GaAlSe2 [I4/mcm], +1% biaxial strain in the (001) plane by HSE06 → out-of-plane strain normal to (001) -0.316 %
Al4GaP5 [I-4] by PBEsol → bulk modulus K 86 GPa
V2RhPt [Cmmm] by MACE-MPA-0 (machine-learned potential) (remark: without LO-TO splitting) → ω_max(Γ) 232 1/cm
K2BaPb2Te4 [C2/m] by PET-OMat-S (machine-learned potential) → V/N 42 Å3/atom
Ba2In5Al3 [P-4m2] by MACE-MPA-0 (machine-learned potential) → V/N 28 Å3/atom
AgKMnTe2 [I-4m2] by r2SCAN → conduction-band effective mass 0.91 m_0
C6H6IP [P21/m] by LDA → computed min. direct gap 2.844 eV
BaB2GeO6 [R-3] by HSE06 → formation enthalpy -2.5 eV atom⁻¹